HSE06 + Boltzmann transport with a constant mean free path predicts that hexagonal Au3Sr7 in P63mc, #186 (r2SCAN-optimized geometry) (remark: the same calculation in r2SCAN missed its lab check) has an ordinary weak-field Hall coefficient at 295 K (negative if electron-like) (field along a) of -2.63 ×10⁻¹⁰ m³/C, an ordinary weak-field Hall coefficient at 295 K (negative if electron-like) (field along c) of 8.84 ×10⁻¹⁰ m³/C and an ordinary weak-field Hall coefficient at 295 K (negative if electron-like) (averaged over directions) of 1.19 ×10⁻¹⁰ m³/C.